Simulation summary

PBEsol gives the neutral point defect Vac(N) in ordered Ta0.5Nb0.5N (P-6m2) (36-atom simulation cell) (remark: doubtful) an average DOS within approximately ±0.4 eV of the Fermi level of 0.195 states/eV per atom.
PBEsol gives WIrO6 (P4/mmm) an average DOS within approximately ±0.4 eV of the Fermi level of 0.391 states/eV per atom.
r2SCAN gives the neutral point defect Vac(Al) (site 2 of 2) in dhcp Al (36-atom simulation cell) an average DOS within approximately ±0.4 eV of the Fermi level of 0.383 states/eV per atom.
GFN1-xTB (tight binding) gives an ultrathin sheet of ReMoW2S8 an average DOS within approximately ±0.4 eV of the Fermi level of 0.253 states/eV per atom and a max. Γ phonon freq. (computed cell) of 416.4 cm⁻¹.